At the transition-state theory on RPBE//r²SCAN+rVV10 level, the reaction O-H* + SiH3Me → O-SiH2Me* + H2 (first ligand exchange) on hydroxylated α-cristobalite SiO2(101) (single silanols, 4.9 OH/nm²) (cell area 1.63 nm²) (remark: r2SCAN+rVV10 missed its lab check on barriers) shows a log10 of the number of barrier crossings per second per free site from the gas at 1 Torr and 100 °C of -22.1, a log10 of the number of barrier crossings per second per free site from the gas at 1 Torr and 200 °C of -17.1, a log10 of the number of barrier crossings per second per free site from the gas at 1 Torr and 300 °C of -13.9 and a log10 of the number of barrier crossings per second per free site from the gas at 1 Torr and 400 °C of -11.6.